r²SCAN+SOC predicts that pyrope garnet Mg3Al2Si3O12 has a r2SCAN band gap with spin-orbit coupling of 6.04 eV. As measured, it has a band gap of 8.7 eV (pyrope, 300 K, normal-incidence specular reflectance).
r2SCAN meta-GGA gives CsPaN2 (space group R-3m, #166) an average electron effective mass of 0.60 m₀.
HSE06 hybrid DFT gives K2NaIrCl6 (space group I4/m, #87) a theoretical minimum vertical gap between the valence and conduction bands of 3.34 eV, a theoretical SOC-corrected band gap of 3.15 eV and a theoretical smallest same-k valence-to-conduction gap with SOC of 3.15 eV.
HSE06 hybrid DFT predicts that Pb2NiWO6 (space group Fm-3m, #225) has a highest Ni on-site moment magnitude within atom-centered spheres of 1.74 μB.
r2SCAN meta-GGA gives Cu14GaSi (space group Amm2, #38) a density of electronic states at εF of 0.32 per eV per atom.
r2SCAN meta-GGA predicts that YU3P4 (space group Cmmm, #65) has an average volume of yttrium atoms by Bader partitioning of 15.2 Å³, an average volume of uranium atoms by Bader partitioning of 21.2 Å³ and an average volume of phosphorus atoms by Bader partitioning of 26.5 Å³.
r2SCAN meta-GGA predicts that Sc4SiCBi (space group Cmcm, #63) has an average volume per atom of 20.3 Å3/atom.
r2SCAN meta-GGA gives CuReO4 (space group I41cd, #110) an average Cu Bader charge of 1.01 e, an average Re Bader charge of 2.87 e and an average O Bader charge of -0.97 e.
r2SCAN meta-GGA gives HfZr3Sn2C2 (space group P3m1, #156) a Fermi-level density of states g(EF) in the presence of SOC of 0.39 per eV per atom.
r2SCAN meta-GGA predicts that Y2Pd9Sn (space group P4/mmm, #123) has a 5p orbital population per Sn atom (occupied states) of 2.3 and a DOS-weighted average of E − EF over occupied Sn 5p states of -4.33 eV.
r2SCAN meta-GGA predicts that ZrFeIr (space group Imma, #74) has a ρλ along the worst axis of 24.8 ×10⁻¹⁶ Ω m².
r²SCAN shifted to the HSE06 gap gives CaScS2F (space group P4/nmm, #129) a theoretical excess of the optical onset over the energy gap of 1.77 eV, a direct-transition absorption onset at α = 10 × 10⁴ cm⁻¹ of 3.31 eV, an α_dir(589 nm) of 0.72 per μm and a photovoltaic efficiency limit of a 0.5 μm film from direct optical transitions of 13.4 %.